Task: estimate the DFT-PBEsol result for CdHfF6 (Fm-3m).
Answer: volume 19 Å³ per atom

Q: What does PET-OMat-S (machine-learned potential) give for TaNi$_3$Pd$_3$Al (Fmm2, orthorhombic)?
A: The volume is 14 Å³ per atom.

Task: estimate the SevenNet-l3i5 (machine-learned potential) result for La$_2$Sc$_4$As$_2$S (Cm, monoclinic).
Answer: volume 24 Å³ per atom

Q: What does HSE12 give for RuNi$_2$Pt$_2$Pd (I-4m2, tetragonal) (remark: doubtful: the cells may be in different spin or electronic states, so their differences needn't come from the stated change)?
A: The volume is 14 Å³ per atom.

Task: estimate the DFT-PBEsol result for Ru$_2$Rh (P-3m1, trigonal).
Answer: volume 13 Å³ per atom

Task: estimate the rVV10 result for ZrTiSnS$_6$ (R3, rhombohedral).
Answer: volume 22 Å³ per atom

Q: What does MACE-MPA-0 (machine-learned potential) give for KGa (Pnma)?
A: The volume is 37 Å³ per atom.

Q: What does DFT-PBEsol give for K$_2$MgZrSe$_2$S$_2$ (P2/m, monoclinic)?
A: The volume is 24 Å³ per atom.